β-Si₃N₄, neutral silicon vacancy, 28-atom cell, N-rich; DFT-PBE (remark: doubtful); formation energy: 8.72 eV
PtPdSi (I-4m2, No. 119), neutral antisite platinum on the silicon sublattice, 24-atom cell, from the pure elements; LAK (remark: doubtful: it includes the strain energy of another functional's geometry); formation energy: 3.27 eV
SnGeSi (P3m1), neutral Ge-on-Si antisite (next to 3 Ge and 1 Sn), 24-atom cell, from the pure elements; DFT-PBEsol; formation energy: -0.21 eV
GaAlN₂ (P3m1, No. 156), neutral nitrogen vacancy (site 4 of 6), 48-atom cell, from the pure elements; DFT-PBE; formation energy: 3.29 eV
WMo₃S₈ (Pmm2, No. 25), neutral sulfur vacancy (site 2 of 4), 24-atom cell, from the pure elements; DFT-PBEsol (remark: doubtful: it includes the strain energy of another functional's geometry); formation energy: 3.10 eV
SnSi₅C₆ (P3m1, No. 156), neutral silicon vacancy (site 2 of 5), 36-atom cell, from the pure elements; revPBE (remark: doubtful: it includes the strain energy of another functional's geometry); formation energy: 6.81 eV
SrAl₂Si₂ (P-3m1, No. 164), neutral aluminum self-interstitial, 30-atom cell, from the pure elements; PET-OMat-S (machine-learned potential); formation energy: 0.68 eV
L10 FePt, neutral antisite iron on the platinum sublattice, under +1.6% of biaxial strain in the (001) plane, 32-atom cell, Fe-rich; SevenNet-0 (machine-learned potential); formation energy: 0.86 eV
CaCd2Sb2 (P-3m1), neutral H interstitial, 30-atom cell, from the pure elements; SevenNet-l3i5 (machine-learned potential); formation energy: 0.31 eV
AlBNP (R3m), neutral P interstitial, 28-atom cell, from the pure elements; optB88-vdW (remark: doubtful: it includes the strain energy of another functional's geometry); formation energy: 6.63 eV
PtPdGeSi (Pmc2₁, No. 26), neutral germanium vacancy, 32-atom cell, from the pure elements; MACE-MPA-0 (machine-learned potential); formation energy: 1.01 eV
antifluorite Mg₂Sn, neutral magnesium self-interstitial, 24-atom cell, Sn-rich; DFT-PBE (remark: doubtful); formation energy: 0.96 eV
RuCuAl₄ (R-3m, No. 166), neutral copper vacancy, 24-atom cell, from the pure elements; LAK (remark: doubtful: it includes the strain energy of another functional's geometry); formation energy: 1.09 eV
Zr2GeSiO8 (I-4), neutral Ge-on-Zr antisite (site 1 of 2), 24-atom cell, from the pure elements; DFT-PBE; formation energy: 7.53 eV
Ga₃AlAs₄ (R3m, No. 160), neutral aluminum vacancy, 32-atom cell, from the pure elements; PET-OMat-S (machine-learned potential); formation energy: 3.37 eV
YRu₂Si₂ (I4/mmm, No. 139), neutral antisite ruthenium on the yttrium sublattice, 25-atom cell, from the pure elements; DFT-r2SCAN; formation energy: 4.69 eV
SnO, neutral O vacancy in a sheet, 36-atom cell, O-rich; DFT-PBE; formation energy: 3.95 eV
Be₄ReGa (F-43m, No. 216), neutral gallium vacancy, 24-atom cell, from the pure elements; MACE-MPA-0 (machine-learned potential); formation energy: 2.49 eV
GeSiCSn (P6₃mc, No. 186), neutral antisite silicon on the tin sublattice, 32-atom cell, from the pure elements; DFT-r2SCAN; formation energy: 0.03 eV
MoB4 (Immm), neutral Mo vacancy, 25-atom cell, Mo-rich; DFT-r2SCAN (remark: doubtful: it includes the strain energy of another functional's geometry); formation energy: 4.81 eV
cadmoselite (CdSe), neutral selenium vacancy, 36-atom cell, Cd-rich; DFT-PBEsol; formation energy: 1.51 eV
BiSb₃Te₆ (P1, No. 1), neutral tellurium vacancy (site 2 of 6), 30-atom cell, from the pure elements; r²SCAN+D3(BJ)-ATM (remark: doubtful: it includes the strain energy of another functional's geometry); formation energy: 1.56 eV
Cd₃HgSTe₂Se (Cm, No. 8), neutral mercury vacancy, 32-atom cell, from the pure elements; r²SCAN+D3(BJ)-ATM (remark: doubtful: it includes the strain energy of another functional's geometry); formation energy: 2.31 eV
Y₃Au₃Sb₄ (I-43d, No. 220), neutral antimony vacancy, 40-atom cell, from the pure elements; DFT-PBEsol; formation energy: 2.72 eV